Calculated properties

When a top Hf atom (originally bonded to 6 F) carrying 2 PMe3 on amorphous-phase HfF4 (lateral cell area of 1.39 nm²) is calculated with r2SCAN+rVV10 (remark: a state may be metastable; one site of one small amorphous model), the q_Bader(Hf) is 2.75 e, the summed ligand Bader charge is 0.40 e, the Δz(Hf), outward positive is 0.13 Å, the shortest surface bond of the Hf atom is 2.14 Å and the residual coordination number of the Hf atom to the surface is 4. We ran r2SCAN+rVV10 on the added Hf atom (originally bonded to 6 F) carrying 2 acac (the surface has 2 F fewer) on HfF4(100) + 1 HfF4 unit (lateral cell area of 1.52 nm²) and found that its q_Bader(Hf) is 2.83 e, its summed ligand Bader charge is -1.14 e, its Δz(Hf), outward positive is 0.40 Å, its shortest surface bond of the Hf atom is 2.06 Å and its residual coordination number of the Hf atom to the surface is 3. When a top Hf atom (originally bonded to 5 O) carrying 2 hfac (the surface has 2 H on its O atoms) on clean surface of amorphous HfO2 (lateral cell area of 1.19 nm²) is calculated with r2SCAN+rVV10 (remark: a state may be metastable; crowded by its periodic images; one patch of a glass that a learned potential made), the q_Bader(Hf) is 2.78 e, the summed ligand Bader charge is -1.60 e, the Δz(Hf), outward positive is 0.28 Å, the shortest surface bond of the Hf atom is 2.05 Å and the residual coordination number of the Hf atom to the surface is 5. We ran r2SCAN+rVV10 on a top Hf atom (originally bonded to already come out onto the surface, 6.3 Å from its site, and has 6 F) carrying 4 HCOO (the surface has 4 F fewer) on fluorinated monoclinic HfO2(-111), with 18.3 F per nm² (in a rebuilt form of the surface, 1.31 nm² cell) (remark: the surface has many rebuilt forms, and lower ones may exist; the surface is metastable, as it has a lower form) and found that its q_Bader(Hf) is 2.85 e, its summed ligand Bader charge is -2.72 e, its Δz(Hf), outward positive is 0.37 Å, its shortest surface bond of the Hf atom is 2.13 Å and its residual coordination number of the Hf atom to the surface is 1. We ran r2SCAN+rVV10 on a top Hf atom (originally bonded to 6 F) carrying 2 CH3 (the surface has 2 F fewer) on amorphous-phase HfOF2 (lateral cell area of 1.39 nm²) (remark: one site of one small amorphous model) and found that its q_Bader(Hf) is 2.66 e, its summed ligand Bader charge is -1.05 e, its Δz(Hf), outward positive is -0.16 Å, its shortest surface bond of the Hf atom is 2.02 Å and its residual coordination number of the Hf atom to the surface is 5.